[r2SCAN+rVV10, harmonic] Be24Mg6Se25S5 (Pm, monoclinic): highest phonon at Γ without the LO shift by r2SCAN = 616 cm⁻¹, lowest optical phonon at Γ (negative if imaginary) by r2SCAN = 18 cm⁻¹, mean phonon frequency by r2SCAN = 305 cm⁻¹, zero-point energy by r2SCAN = 56.8 meV per atom, ratio of the lowest phonon gap's upper edge to its lower (1 if there is no gap) by r2SCAN = 1.02, top of the phonon spectrum by r2SCAN = 618 cm⁻¹